Simulation summary

compound & case & method & remark & result \\
\hline
the reaction CH2NH* → CH2N* + H* on Mo(321) & - & rev-vdW-DF2 & not checked against measurements & reaction energy at infinite separation of the adsorbed species -0.86 eV \\
the reaction CCC(C)CCHCO* → CHCC(C)CC* + CO* on Ru(10-11) & - & RPBE//rev-vdW-DF2 & not checked against measurements & reaction energy at infinite separation of the adsorbed species -0.96 eV \\
the reaction hfac* + N2H4* → Hhfac* + NH2NH* on Rh(211) & Hhfac: hexafluoroacetylacetone (enol), hfac: hexafluoroacetylacetonate & optB88-vdW//rev-vdW-DF2 & not checked against measurements & reaction energy at infinite separation of the adsorbed species -0.21 eV \\
amorphous SiO2 surface bearing 4.1 OH groups per nm² & reaction [C4H9O3P]H* + Hf(NMe2)4 → [C4H9O3P]Hf(NMe2)3* + HNMe2 (Hf(NMe2)4 = tetrakis(dimethylamido)hafnium) at a full inhibitor layer of butylphosphonic acid (bound by BuPO3H2 + OH* → PC4H10O3* + H2O; 3.4 per nm²), lateral cell area: 1.45 nm² & rev-vdW-DF2//r2SCAN+rVV10 & not checked against measurements; a chelated product may be lower; one patch of a glass that a learned potential made; the slab has a lower form & E(adsorbed products) − E(separated reactants) -2.08 eV; E(separated products) − E(separated reactants) -1.67 eV \\
CH2C(O)CHCHCHCH* + O* → CHCHCHCHC(CH)O* + OH* on Ir(211) & - & rev-vdW-DF2 & not checked against measurements & reaction energy at infinite separation of the adsorbed species -0.02 eV \\
B2* → 2 B* on Al/Ni-terminated NiAl(110) & - & RPBE//rev-vdW-DF2 & not checked against measurements; the surface itself rearranges & reaction energy at infinite separation of the adsorbed species 0.01 eV \\
CH3Cl(a) → CH3(a) + Cl(a) on IrAl(110)-Al/Ir & - & rev-vdW-DF2 & not checked against measurements & reaction energy at infinite separation of the adsorbed species -1.03 eV \\
the reaction WF6* + BH2* → WF5* + BH2F* on W(110) & - & r2SCAN+rVV10//rev-vdW-DF2 & this method puts whole depositions too far uphill; an adsorbed state has a lower form, perhaps behind a barrier & reaction energy at infinite separation of the adsorbed species -1.80 eV \\
Si(100)-(2×1), with one F on each dimer atom & etch step (*Si)2(*SiF)SiF + F2(g) → (*Si)2SiF2 + *SiF2 (F2 breaking the Si-Si dimer bond; biaxially strained by -2%), 1.14 nm² cell & rev-vdW-DF2//r2SCAN+rVV10 & not checked against measurements & reaction energy from separated reactants to product -7.84 eV \\
amorphous Si3N4 with 4.3 NH2 and 4.3 NH per nm² & reaction Ru(dmbd)(CO)3 → Ru(dmbd)(CO)2* + CO (Ru(dmbd)(CO)3 = tricarbonyl(2,3-dimethylbutadiene)ruthenium) at a full inhibitor layer of acetic acid (bound by AcOH + NH2* → C2H3O2* + NH3; 4.3 per nm²), less one molecule per cell,, 1.16 nm² cell & r2SCAN+rVV10 & not checked against measurements; its edge-sharing tetrahedra may be unusually reactive; one patch of a glass that a learned potential made; the slab has a lower form & E(adsorbed products) − E(separated reactants) 0.49 eV \\
decomposition of surface-bound CHNH2 to surface-bound NH2 and CH on silicon-terminated NbSi2(10-12) & - & optB88-vdW//rev-vdW-DF2 & not checked against measurements; the surface itself rearranges & reaction energy at infinite separation of the adsorbed species -1.33 eV \\
the reaction SiHF3* → SiF3* + H* on Si-terminated MnP-type RhSi(011) (axes b < a < c) & - & r2SCAN+rVV10//rev-vdW-DF2 & not checked against measurements & reaction energy at infinite separation of the adsorbed species -1.11 eV \\
bare Cu(111) slab & reaction SiH3(NiPr2) → C6H16NSi* + H* (by C-H scission; SiH3(NiPr2) = (diisopropylamino)silane) at a full inhibitor layer of butanethiol (bound by BuSH → C4H9S* + ½ H2; 6.1 per nm²), less one molecule per cell,, lateral cell area: 1.48 nm² & optB88-vdW//r2SCAN+rVV10 & not checked against measurements; other bonds change too & E(adsorbed products) − E(separated reactants) 1.17 eV \\
MgSiO3 (amorphous) & reaction Si-O + HF → Si-F + H-O of one molecule with one Si-O bond, attack on Si with 4 O ligands, at one bond of length 1.59 Å selected for a low TS, leaving O attached to 1 Si and 2 Mg at 90° and 135° relative to the bond & PBE0-D3(BJ) on r2SCAN+rVV10 geometries & the same calculation in r2SCAN+rVV10 missed its lab check on reaction energies; a learned potential made the glass; other bonds change too; the search is unsure in glasses with a metal; the attacked bond doesn't fully break; counted from a lower form of the glass & reaction energy relative to the gas-phase molecule and the pristine glass (negative = exothermic) -0.32 eV \\